DFT results

orthorhombic FeO$_{6}$Sr$_{2}$V in Cmmm was studied in r2SCAN+U, where its calculated lowest direct bandgap equals 1.33 eV. Experiment gives CoF3Na (Pnma) an ordered moment of 3.4 μB (for Co, 4.2 K). monoclinic CoF$_{3}$Na in P2$_{1}$/m was studied in r2SCAN+U, where its maximum local moment m$_{max}$ equals 2.63 Bohr magnetons. Within r²SCAN, monoclinic LuO$_{6}$PaSr$_{2}$ in P2$_{1}$/c is found to have a volume per atom of 15.2 Å3/atom. trigonal AsCo$_{3}$Mn$_{2}$ in P$\bar{3}$m1 was studied in r²SCAN, where its volume per atom equals 11.7 Å3/atom. Within r²SCAN, orthorhombic Co$_{2}$NiO$_{9}$Sr$_{4}$ in Imm2 is found to have a maximum local moment m$_{max}$ of 1.86 Bohr magnetons, a magnetization of 0.00 T and a FM stabilisation energy against the most favourable competing order of -2 meV per magnetic atom. cubic HfMnO$_{6}$Pb$_{2}$ in Fm$\bar{3}$m was studied in r²SCAN, where its cohesive energy of the solid equals 5.44 eV atom⁻¹. rhombohedral F$_{6}$TlW in R$\bar{3}$m was studied in r²SCAN, where its D$_{calc}$ equals 6.23 g/cm^3, its ΔE vs. competing phases equals 1 meV atom⁻¹ and its cohesive energy of the solid equals 4.56 eV atom⁻¹. Within r2SCAN+rVV10, PdSeS in C2/m is found to have a magnetic moment per atom of 0.00 μB per atom.